Formula; Space group; Method; Result
V₄SrO₁₀; P1̄; r2SCAN+U; "electron density-of-states effective mass 9.8 m0; effective density of states at the conduction band edge at 300 K 7.7e+20 per cm³; separation between the lowest conduction band and the next one of the same spin 0.01 eV; ΔE from CBM to opposite-spin CBM 0.18 eV; hole eff. mass 5.3 m0; m*_DOS,h 6.5 m0"
Co2NiPt; I-4m2; r²SCAN; "Co-site μ_spin magnitude (incl. SOC) 2.07 Bohr magnetons; Ni-site μ_spin magnitude (incl. SOC) 0.82 Bohr magnetons; Pt-site μ_spin magnitude (incl. SOC) 0.40 Bohr magnetons; total spin magnetic moment with spin-orbit coupling 5.03 μB per formula unit"
Zn₄CuRhLa₂; Amm2; r²SCAN; "shortest Cu–Zn bond length 2.54 angstrom; shortest La–Rh bond length 2.63 angstrom; shortest Rh–Zn bond length 2.63 angstrom; shortest La–Cu bond length 2.80 angstrom"
Sc10Ge4N3; I4/mmm; r²SCAN; "reflectance dip wavelength 670 nm; R at the reflectance dip 32 %"
PtZnCuO₄; Imma; r2SCAN+U; "highest spin moment in any atom-centred sphere 0.69 Bohr magnetons; energy of the most stable non-altermagnetic spin configuration with respect to the most stable altermagnetic one -12 meV per magnetic atom"
Ga₃Ir₅; Cmmm; r²SCAN; "width of the hyperbolic frequency range 0.00 eV; mean interband ε″ (800–2500 nm) 49"
Li2CaCdCl6; R3; HSE; theoretical E_gap 5.7 eV
Ir₃Ba₂O₁₀; C2/m; r²SCAN; density of states at the Fermi level 0.17 per eV per atom
RuNi₁₂Fe₃; P4/mmm; r²SCAN; "worst-axis ρ_0λ 10.5 ×10⁻¹⁶ Ω m²; spin polarization of the current 66 %"
Mo₂Tl₃LiO₈; P6₃mc; r²SCAN; "average Bader charge of Li 0.90 e; average Bader charge of Tl 0.82 e; average Bader charge of Mo 2.67 e; average Bader charge of O -1.09 e"
paratellurite (TeO₂); -; r²SCAN; "effective mass of electrons in the (001) plane 0.99 m0; m_e*[001] 1.3 m0"
MgHf2TiN4; Imma; r²SCAN; average volume per atom 11 Å3/atom